First-principles data

Task: estimate the PET-OMAD-S (machine-learned potential) result for Al2NP (space group P-4m2).
Answer: ΔH_f -0.8 eV/atom

Q: What does SevenNet-0 (machine-learned potential) give for the Ti-Ta-Nb-Co compound TiTaNbCo9 (space group P4mm, tetragonal)?
A: The ΔH_f is -0.2 eV/atom.